Simulation summary

CaI2 (R-3m), Te substituting for I, 1 in 24 by B1WC (remark: doubtful: differences from other cells or methods may come from unequal k-meshes, smearings or other settings) -> maximum local spin moment 0.522 Bohr magnetons